Task: estimate the SOGGA result for Bi substituting for As in Hf2Ni9As (space group P4/mmm) (1 in 4).
Answer: DOS within ~0.4 eV of EF 0.433 states/eV per atom

Task: estimate the r²SCAN+SOC result for Co2AlSi2 (space group P-3m1).
Answer: DOS within ~0.4 eV of EF 0.319 states/eV per atom

Task: estimate the r²SCAN+D3(BJ) result for V_Mo⁰ (next to 2 S and 4 Se) in Mo3ReS6Se2 (space group Pmm2) (24-atom cell).
Answer: DOS within ~0.4 eV of EF 0.544 states/eV per atom

Q: What does DFT (PBEsol) give for a neutral Ge vacancy (next to 3 C) in Ge3Si5C6 (space group Cm) (42-atom cell)?
A: The DOS within ~0.4 eV of EF is 0.174 states/eV per atom.